Relaxed structures from a DFT study of one Zr atom on free-standing monolayer 1H-MoTe2 with O in place of one Te of the upper face

They can include metastable forms and reference structures, such as a clean host or a free molecule. Learned potentials proposed many of the starting structures, and made any amorphous part.

A slab (Mo21OTe41Zr), relaxed in r2SCAN+rVV10:
64
Lattice="15.928 3.0653 0 -10.6187 12.2614 0 0 0 18" pbc="T T F"
Te -10.467 12.172 6.821
Te 1.809 3.152 7.074
Te -6.969 12.255 7.135
Te -1.8 3.071 7.152
Te 5.35 3.091 7.189
Te -0.003 6.138 7.21
Te 3.565 6.186 7.207
Te -5.264 9.15 7.21
Te 3.413 12.246 7.23
Te 8.873 3.072 7.272
Te -3.556 6.071 7.325
Te 10.617 6.11 7.301
Te 7.101 6.184 7.282
Te -1.764 9.162 7.252
Te 1.774 9.206 7.289
Te 8.833 9.233 7.291
Te 5.312 9.253 7.264
Te -3.498 12.231 7.261
Te -0.012 12.261 7.288
Te 12.456 3.074 7.435
Te 7.034 12.364 7.367
Mo 1.824 1.082 8.788
Mo 14.625 4.019 8.804
Mo 0.019 4.042 8.941
Mo 5.325 1.05 8.989
Mo 3.547 4.111 8.957
Mo 7.071 4.099 9.03
Mo 1.774 7.117 9.028
Mo -6.926 10.259 9.017
Mo 4.977 13.43 9.024
Mo 10.553 4.11 9.127
Mo 12.397 7.048 9.097
Mo -1.742 7.123 9.052
Mo -5.332 7.174 9.085
Mo 5.29 7.198 9.052
Mo 8.876 7.193 9.094
Mo -3.534 10.16 9.053
Mo -0.034 10.204 9.065
Mo 7.048 10.234 9.086
Mo 3.559 10.257 9.08
Mo 1.721 13.195 9.148
Mo -1.771 13.284 9.078
O -10.287 12.291 9.768
Te 1.781 3.005 10.709
Te -7.128 12.329 10.73
Te 6.983 12.468 10.721
Te -1.631 2.831 10.776
Te 5.28 3.08 10.787
Te 0.017 6.038 10.804
Te -3.524 6.085 10.837
Te 3.537 6.101 10.817
Te 7.065 6.148 10.836
Te 1.758 9.15 10.826
Te -3.583 12.246 10.818
Te 8.754 3.066 10.878
Te 10.615 6.139 10.92
Te -1.777 9.148 10.865
Te -5.298 9.204 10.896
Te 5.311 9.21 10.883
Te 8.828 9.247 10.892
Te -0.082 12.2 10.908
Te 3.453 12.228 10.962
Te 12.048 2.944 11.178
Zr 4.178 15.051 11.159

A slab (Mo21OTe41Zr), relaxed in r2SCAN+rVV10:
64
Lattice="15.928 3.0653 0 -10.6187 12.2614 0 0 0 18" pbc="T T F"
Te 0.102 0.159 6.761
Te 1.811 3.156 7.079
Te 7.093 12.199 7.102
Te -7 12.255 7.079
Te -1.862 3.048 7.224
Te 5.344 3.091 7.17
Te 8.862 3.055 7.245
Te -3.6 6.124 7.226
Te -0.048 6.139 7.164
Te 3.55 6.176 7.208
Te -5.318 9.178 7.196
Te -1.791 9.182 7.243
Te -3.51 12.255 7.216
Te 7.071 6.143 7.259
Te 10.582 6.117 7.27
Te 1.738 9.218 7.269
Te 5.248 9.229 7.277
Te 8.779 9.203 7.3
Te -0.01 12.247 7.259
Te 12.445 3.004 7.396
Te 3.582 12.319 7.458
Mo 1.786 1.042 8.765
Mo 5.572 13.704 8.757
Mo 14.546 4.007 8.927
Mo 0.005 4.072 8.919
Mo -7.125 10.241 8.926
Mo 5.299 1.041 8.951
Mo 3.551 4.089 8.951
Mo 7.067 4.068 9.03
Mo -1.81 7.111 9.012
Mo 1.716 7.113 8.99
Mo -5.336 7.179 9.039
Mo 12.319 7.179 9.047
Mo -3.581 10.21 9.013
Mo 10.537 4.098 9.079
Mo 8.817 7.147 9.077
Mo 5.298 7.167 9.05
Mo 3.492 10.134 9.129
Mo -0.059 10.213 9.074
Mo 6.98 10.273 9.071
Mo -1.783 13.276 9.054
Mo 1.627 13.125 9.183
O 0.315 0.169 9.871
Te -1.706 2.989 10.729
Te 1.759 2.993 10.675
Te -7.156 12.307 10.678
Te 5.271 3.053 10.781
Te 12.493 3.106 10.77
Te -3.575 6.138 10.845
Te -0.032 6.051 10.775
Te 3.5 6.092 10.784
Te 7.046 6.106 10.846
Te -1.844 9.149 10.82
Te 1.664 9.067 10.845
Te -5.395 9.245 10.791
Te 8.795 9.241 10.828
Te -3.611 12.261 10.796
Te 6.935 12.457 10.777
Te 8.804 3.047 10.871
Te 10.593 6.148 10.874
Te 5.288 9.173 10.893
Te -0.156 12.202 10.959
Zr 4.487 14.321 11.11
Te 3.186 11.918 11.239

A slab (Mo21OTe41Zr, net moment 2 μB), relaxed in r2SCAN+rVV10:
64
Lattice="15.928 3.0653 0 -10.6187 12.2614 0 0 0 18" pbc="T T F"
Zr 13.96 4.22 6.231
Te -10.454 12.161 7.581
Te 1.797 3.029 8.073
Te 5.312 3.068 8.124
Te 8.809 3.075 8.132
Te -3.57 6.164 8.122
Te 0.01 6.152 8.103
Te 10.548 6.17 8.105
Te -5.301 9.203 8.107
Te 1.777 9.203 8.143
Te 5.306 9.173 8.133
Te -0.007 12.246 8.103
Te 3.584 12.247 8.076
Te 7.089 12.222 8.09
Te -7.034 12.269 8.082
Te -3.524 12.267 8.148
Te -1.826 3.133 8.168
Te 12.318 3.087 8.167
Te 3.527 6.118 8.157
Te 7.055 6.13 8.177
Te -1.772 9.187 8.153
Te 8.837 9.207 8.161
Mo 14.467 3.922 9.7
Mo 1.641 0.893 9.764
Mo 5.349 13.457 9.771
Mo 5.303 1.042 9.921
Mo 3.53 4.034 9.917
Mo 0.054 4.084 9.864
Mo 10.524 4.174 9.927
Mo -1.771 7.114 9.927
Mo -5.311 7.193 9.938
Mo 1.747 7.151 9.934
Mo 12.26 7.201 9.923
Mo -7.087 10.229 9.874
Mo -3.558 10.216 9.932
Mo 0.005 10.236 9.93
Mo 3.572 10.235 9.915
Mo 7.045 10.223 9.931
Mo 1.805 13.241 9.864
Mo -1.737 13.297 9.929
Mo 7.052 4.062 9.952
Mo 5.282 7.156 9.954
Mo 8.836 7.163 9.956
O -10.548 12.22 10.69
Te -1.757 2.928 11.549
Te 12.53 3.127 11.549
Te 1.71 2.913 11.644
Te 3.636 12.374 11.645
Te 5.279 3.047 11.746
Te 8.852 3.068 11.746
Te -3.555 6.139 11.741
Te -0.004 6.074 11.716
Te 3.502 6.087 11.723
Te 7.055 6.127 11.741
Te -5.349 9.235 11.724
Te -1.768 9.185 11.71
Te 1.786 9.219 11.717
Te 5.293 9.211 11.745
Te 8.827 9.236 11.731
Te -7.191 12.276 11.651
Te -3.54 12.271 11.713
Te 0.054 12.291 11.715
Te 7.008 12.363 11.655
Te 10.593 6.149 11.769

A slab (Mo21OTe41Zr), relaxed in r2SCAN+rVV10:
64
Lattice="15.928 3.0653 0 -10.6187 12.2614 0 0 0 18" pbc="T T F"
Zr 1.877 13.463 6.272
Te -10.526 12.253 7.663
Te -7.028 12.281 8.041
Te -0.032 12.25 8.027
Te 7.132 12.259 8.047
Te 1.8 3.042 8.058
Te -1.777 3.081 8.099
Te 5.318 3.081 8.091
Te 8.822 3.099 8.056
Te 0.019 6.13 8.083
Te 3.551 6.12 8.123
Te 7.083 6.139 8.134
Te -3.527 6.164 8.085
Te 10.589 6.2 8.1
Te -5.266 9.209 8.072
Te -1.74 9.19 8.109
Te 1.802 9.179 8.076
Te 5.342 9.169 8.1
Te 8.866 9.222 8.126
Te 3.669 12.234 8.084
Te -3.525 12.283 8.098
Te 12.416 3.259 8.176
Mo 1.67 0.899 9.746
Mo 14.526 3.956 9.744
Mo 5.408 13.51 9.739
Mo -7.051 10.242 9.842
Mo 1.819 13.319 9.77
Mo 5.314 1.048 9.881
Mo 3.544 4.05 9.891
Mo 0.038 4.074 9.851
Mo 7.079 4.068 9.908
Mo 10.5 4.149 9.894
Mo -3.581 4.153 9.891
Mo -1.747 7.137 9.896
Mo -5.274 7.196 9.901
Mo 1.772 7.158 9.896
Mo 5.313 7.157 9.92
Mo 8.847 7.183 9.924
Mo -3.519 10.237 9.882
Mo 0.064 10.224 9.878
Mo 3.568 10.192 9.88
Mo 7.071 10.255 9.888
Mo -1.74 13.342 9.874
O -10.485 12.23 10.726
Te 12.527 3.137 11.534
Te 1.733 2.922 11.621
Te -1.73 2.954 11.58
Te -7.154 12.28 11.626
Te 0.095 12.323 11.622
Te 3.639 12.391 11.563
Te 7.045 12.381 11.625
Te 5.301 3.056 11.706
Te 8.852 3.069 11.728
Te 0.018 6.087 11.682
Te 3.526 6.101 11.691
Te 7.081 6.128 11.708
Te -3.519 6.156 11.712
Te 10.627 6.168 11.714
Te -5.304 9.246 11.681
Te -1.727 9.214 11.666
Te 1.804 9.215 11.692
Te 5.323 9.221 11.702
Te 8.853 9.256 11.691
Te -3.513 12.288 11.667

A slab (Mo21OTe41Zr, net moment 2 μB), relaxed in r2SCAN+rVV10:
64
Lattice="15.928 3.0653 0 -10.6187 12.2614 0 0 0 18" pbc="T T F"
Te 5.041 15.191 6.863
Te -1.837 3.001 7.344
Te 12.246 3.047 7.298
Te 3.516 6.319 7.287
Te -3.418 12.162 7.274
Te 3.442 12.185 7.288
Te 6.994 12.278 7.341
Te 8.786 3.05 7.392
Te 1.742 3.159 7.395
Te -3.564 6.083 7.387
Te -0.027 6.132 7.39
Te 10.546 6.127 7.397
Te 7.031 6.154 7.419
Te -1.795 9.144 7.381
Te -5.312 9.16 7.398
Te 1.704 9.206 7.382
Te 5.284 9.226 7.392
Te 8.811 9.214 7.398
Te -7.018 12.21 7.391
Te -0.043 12.236 7.356
Te 5.293 3.08 7.453
Mo 14.099 3.917 9.028
Mo 5.119 13.345 9.026
Zr 1.178 0.684 9.068
Mo 1.736 13.272 9.109
Mo 3.483 2.026 9.214
Mo -0.12 4.082 9.158
Mo 7.09 4.116 9.217
Mo 10.556 4.057 9.173
Mo 3.492 4.535 9.22
Mo -5.315 7.12 9.188
Mo -1.797 7.123 9.184
Mo 12.352 7.09 9.169
Mo 1.761 7.19 9.197
Mo 5.252 7.2 9.207
Mo 8.791 7.179 9.2
Mo -7.137 10.136 9.155
Mo -3.513 10.21 9.191
Mo -0.055 10.212 9.179
Mo 3.48 10.226 9.17
Mo 7.026 10.272 9.174
Mo -4.956 13.046 9.214
Mo -1.788 13.253 9.186
O 4.952 15.141 10.071
Te -1.8 2.878 10.902
Te 12.39 3.03 10.927
Te 3.5 12.316 10.933
Te 6.905 12.379 10.904
Te 8.834 3.044 10.996
Te 1.701 3.138 10.963
Te 5.299 3.076 10.987
Te -3.557 6.064 10.978
Te -0.036 6.105 10.97
Te 10.576 6.113 10.969
Te 7.04 6.167 11.002
Te -1.784 9.143 10.989
Te -5.338 9.169 10.959
Te 1.716 9.238 10.986
Te 8.8 9.239 10.981
Te 5.277 9.268 10.979
Te -7.046 12.183 10.961
Te 0.02 12.268 10.958
Te 3.507 6.339 11.137
Te -3.387 12.154 11.124

A slab (Mo21OTe41Zr, net moment 2 μB), relaxed in r2SCAN+rVV10:
64
Lattice="15.928 3.0653 0 -10.6187 12.2614 0 0 0 18" pbc="T T F"
Te 4.73 14.966 5.817
Zr 0.217 0.145 8.284
Te -1.723 2.977 8.43
Te 12.46 3.091 8.439
Te 3.587 12.309 8.438
Te 7.012 12.355 8.428
Te 1.743 2.972 8.507
Te 8.875 3.077 8.487
Te -3.535 6.117 8.483
Te 0.005 6.096 8.546
Te 3.542 6.118 8.502
Te 7.088 6.14 8.492
Te 10.641 6.131 8.529
Te -5.349 9.22 8.54
Te -1.778 9.201 8.492
Te 1.782 9.203 8.49
Te 5.311 9.223 8.531
Te 8.833 9.224 8.484
Te -7.175 12.287 8.505
Te -3.557 12.276 8.492
Te 0.018 12.276 8.522
Te 5.309 3.066 8.553
Mo 14.208 4.063 10.249
Mo 5.303 13.349 10.244
Mo 0.002 3.988 10.308
Mo -3.465 4.076 10.288
Mo 3.492 4.084 10.316
Mo 7.119 4.107 10.3
Mo 10.655 4.054 10.3
Mo -5.315 7.125 10.289
Mo 5.316 7.133 10.297
Mo -1.8 7.159 10.293
Mo 1.801 7.163 10.303
Mo 8.834 7.186 10.291
Mo -3.534 10.248 10.296
Mo 0.007 10.195 10.289
Mo -7.175 10.271 10.307
Mo 3.518 10.264 10.3
Mo 7.098 10.302 10.291
Mo -5.337 13.247 10.313
Mo -1.792 13.308 10.29
Mo 1.85 13.335 10.258
Mo 1.78 1.029 10.433
O 0.045 0.033 10.688
Te 0.04 12.29 12.038
Te -1.738 2.982 12.117
Te 5.317 3.07 12.067
Te 8.877 3.069 12.101
Te 12.467 3.064 12.099
Te -3.536 6.113 12.092
Te -0.006 6.103 12.055
Te 3.548 6.135 12.107
Te 7.095 6.145 12.1
Te 10.644 6.137 12.051
Te -5.346 9.208 12.051
Te -1.773 9.203 12.091
Te 1.773 9.212 12.103
Te 5.316 9.226 12.055
Te 8.836 9.226 12.092
Te -3.534 12.272 12.104
Te 3.569 12.331 12.096
Te 7.006 12.346 12.118
Te 1.753 3.069 12.183
Te -7.081 12.248 12.182

A slab (Mo21OTe41Zr, net moment 2 μB), relaxed in r2SCAN+rVV10:
64
Lattice="15.928 3.0653 0 -10.6187 12.2614 0 0 0 18" pbc="T T F"
Te 5.261 15.277 6.858
Te 12.177 2.952 7.02
Te 3.474 12.192 7.119
Te -1.776 3.021 7.235
Te 1.795 3.191 7.19
Te 10.599 6.136 7.249
Te 0.028 6.275 7.157
Te -5.177 9.087 7.221
Te -6.826 12.147 7.155
Te -0.023 12.187 7.207
Te 5.327 3.022 7.266
Te 8.805 3.061 7.265
Te -3.485 6.1 7.271
Te 7.07 6.145 7.308
Te 3.567 6.156 7.304
Te -1.732 9.168 7.283
Te 1.825 9.198 7.273
Te 5.364 9.235 7.284
Te 8.861 9.229 7.331
Te -3.479 12.21 7.298
Te 7.102 12.38 7.393
Mo 0.143 1.823 8.814
Mo 13.881 3.721 8.858
Mo 5.004 13.38 8.922
Mo 10.651 4.057 9.011
Mo 0.088 4.408 9.019
Mo 12.378 7.119 9.038
Mo -1.703 13.258 9.043
Mo 1.748 13.253 8.968
Mo 3.625 4.071 9.062
Mo 7.06 4.072 9.078
Mo -5.211 7.123 9.094
Mo -1.704 7.118 9.078
Mo 8.869 7.138 9.085
Mo 1.753 7.177 9.076
Mo 5.312 7.205 9.096
Mo -6.752 10.117 9.106
Mo -3.494 10.142 9.091
Mo 0.047 10.201 9.058
Mo 3.577 10.271 9.053
Mo 7.073 10.275 9.102
Mo -5.212 13.271 9.094
Zr -8.698 12.16 9.195
O 15.677 3.049 9.827
Te -1.676 2.904 10.672
Te 1.776 2.906 10.726
Te 6.993 12.498 10.748
Te 8.873 3.059 10.828
Te 10.653 6.086 10.844
Te 0.042 12.242 10.837
Te 5.326 3.039 10.895
Te 12.354 2.978 10.873
Te -3.464 6.047 10.872
Te 3.541 6.12 10.857
Te 7.082 6.135 10.872
Te -1.701 9.17 10.872
Te 1.83 9.224 10.86
Te 8.867 9.219 10.866
Te 5.325 9.258 10.894
Te -3.426 12.231 10.852
Te 3.506 12.33 10.859
Te 0.041 6.205 10.969
Te -5.16 9.077 10.979
Te -6.727 12.133 11.142

A slab (Mo21OTe41Zr, net moment 2 μB), relaxed in r2SCAN+rVV10:
64
Lattice="15.928 3.0653 0 -10.6187 12.2614 0 0 0 18" pbc="T T F"
Te 12.18 2.988 7.071
Te -1.755 3.203 7.123
Te 7.141 12.232 7.143
Te 5.229 3.055 7.24
Te 8.721 3.051 7.178
Te 10.614 6.145 7.248
Te -3.512 6.157 7.218
Te 7.017 6.155 7.219
Te -5.25 9.178 7.209
Te 8.851 9.199 7.206
Te -7.051 12.23 7.173
Te -3.526 12.238 7.195
Te 1.721 2.988 7.285
Te 15.729 3.164 7.342
Te 0.04 6.135 7.315
Te 3.511 6.113 7.297
Te -1.704 9.19 7.252
Te 1.841 9.239 7.315
Te 5.28 9.24 7.305
Te 0.012 12.246 7.276
Te 3.618 12.39 7.358
Mo 13.613 4.317 8.876
Mo 1.862 0.877 9.022
Mo 10.493 4.016 8.966
Mo -3.478 4.133 9.017
Mo 7.001 4.099 9.006
Mo -5.295 7.139 9.009
Mo 8.801 7.17 9.001
Mo -7.045 10.181 8.985
Mo -3.492 10.22 9.016
Mo 7.126 10.247 9.029
Mo -5.289 13.235 9.002
Mo -1.811 13.284 9.014
Mo 5.616 13.294 9.042
Mo 3.481 4.04 9.075
Mo -0.032 4.051 9.078
Mo -1.769 7.161 9.059
Mo 1.794 7.181 9.105
Mo 5.292 7.156 9.067
Mo 0.035 10.22 9.079
Mo 3.569 10.317 9.124
Mo 1.706 13.392 9.062
O -9.928 11.913 10.2
Te 10.596 6.129 10.731
Te 5.277 3.021 10.813
Te 8.727 3.067 10.805
Te -3.552 6.144 10.838
Te 7.068 6.129 10.826
Te -5.27 9.186 10.789
Te 5.351 9.229 10.848
Te 8.871 9.18 10.814
Te -6.991 12.189 10.827
Te -3.532 12.245 10.82
Te -0.033 12.28 10.839
Te 1.714 2.918 10.857
Te -1.8 3.093 10.929
Te 12.087 3.085 10.908
Zr 14.928 3.309 10.879
Te 0.002 6.13 10.857
Te 3.539 6.1 10.873
Te -1.754 9.201 10.852
Te 1.808 9.244 10.9
Te 7.23 12.218 10.892
Te 3.649 12.514 10.871

A slab (Mo21OTe41Zr, net moment 2 μB), relaxed in r2SCAN+rVV10:
64
Lattice="15.928 3.0653 0 -10.6187 12.2614 0 0 0 18" pbc="T T F"
Te 15.35 3.395 5.781
Zr -10.071 11.966 8.064
Te -1.703 2.96 8.607
Te 1.701 2.972 8.576
Te 5.321 3.076 8.603
Te 8.911 3.08 8.631
Te 12.542 3.09 8.619
Te -3.52 6.103 8.629
Te 0.003 6.115 8.615
Te 3.532 6.092 8.615
Te 7.101 6.134 8.614
Te 10.663 6.125 8.62
Te -5.317 9.201 8.607
Te -1.765 9.208 8.62
Te 1.797 9.227 8.62
Te 5.299 9.197 8.596
Te 8.844 9.21 8.625
Te -7.165 12.28 8.626
Te -3.546 12.28 8.625
Te 0.029 12.292 8.615
Te 7.018 12.337 8.622
Te 3.591 12.383 8.579
Mo 1.461 0.956 10.415
Mo 5.272 1.052 10.402
Mo 14.485 3.934 10.363
Mo -3.494 4.045 10.425
Mo 0.02 4.044 10.404
Mo 3.517 4.018 10.401
Mo 7.096 4.088 10.407
Mo 10.7 4.099 10.427
Mo -5.306 7.164 10.41
Mo -1.757 7.154 10.41
Mo 1.78 7.151 10.4
Mo 5.311 7.151 10.398
Mo 8.871 7.158 10.412
Mo -7.098 10.225 10.405
Mo -3.556 10.228 10.409
Mo 0.016 10.244 10.405
Mo 7.032 10.246 10.397
Mo 3.588 10.284 10.4
Mo -1.754 13.291 10.412
Mo 1.827 13.306 10.407
Mo 5.225 13.59 10.418
O 0.002 0.01 11.486
Te -1.701 2.949 12.188
Te 1.739 2.985 12.213
Te 5.311 3.06 12.201
Te 8.897 3.077 12.2
Te 12.551 3.092 12.184
Te -3.523 6.117 12.201
Te 0.012 6.115 12.194
Te 3.539 6.097 12.181
Te 7.089 6.135 12.198
Te 10.65 6.135 12.216
Te -5.329 9.211 12.204
Te -1.763 9.212 12.196
Te 1.801 9.221 12.18
Te 5.309 9.207 12.197
Te 8.827 9.227 12.188
Te -7.193 12.269 12.187
Te -3.563 12.282 12.192
Te 0.031 12.288 12.202
Te 3.593 12.339 12.219
Te 7.012 12.359 12.188
